WF₆ adsorbate on hexagonal La₂O₃(0001) bearing 10.0 OH per nm² from hydroxylation (molecularly adsorbed at 0.83 per nm²) was studied in r2SCAN+rVV10 (remark: partly dissociated, with a bond stretched by over 18%; one of several forms of this termination; the surface is metastable, as it has a lower form; a bond of the surface opens), where its deformation energy of the surface equals 5.58 eV, its deformation energy of the adsorbate equals 5.27 eV, its interaction energy of the deformed adsorbate and surface equals -14.56 eV and its nonlocal dispersion term of the adsorption energy equals -0.46 eV.
Hf(NMe2)4 adsorbed on hydroxylated bixbyite In2O3(111), with 3.4 bridging OH per nm² (molecularly adsorbed at 0.56 per nm²) was studied in r2SCAN+rVV10 (remark: at best metastable, as a reacted form is lower in r2SCAN+rVV10; a bond of the surface opens), where its deformation energy of the surface equals 1.85 eV, its deformation energy of the adsorbate equals 2.47 eV, its interaction energy of the deformed adsorbate and surface equals -6.68 eV and its nonlocal dispersion term of the adsorption energy equals -1.10 eV.